compound; space group; system; functional; result
cubic trisilver phosphate; -; under biaxial strain of +2.25% in the (001) plane; PBEsol; "optical transition energy (median) 6.311 eV; strain energy per atom 3.233 meV/atom; direction-averaged in-plane stress σip (positive for tension) 1.802 GPa"
ZrSeTe; I212121; +0.5% uniaxial strain along [010]; r²SCAN; optical transition energy (median) 3.832 eV
Pb3CdSe4; Amm2; pressurized to 3 GPa; evGW0@PBEsol; optical transition energy (median) 3.151 eV
α-CO; P213; -; GAM; optical transition energy (median) 10.31 eV